When the (11-21) surface of HoMgIn [P-62m] is calculated with r²SCAN, the γ_surf is 1.11 J/m^2. When the (111) surface of V2WMo [F-43m] is calculated with r²SCAN, the γ_surf is 3.22 J/m^2. We ran r²SCAN+rVV10 on Ba2 Si1(210) [Pnma] and found that its γ_surf is 0.66 J/m^2. We ran r²SCAN on La3 Pt4 Zn7(010) [Immm] and found that its γ_surf is 1.15 J/m^2.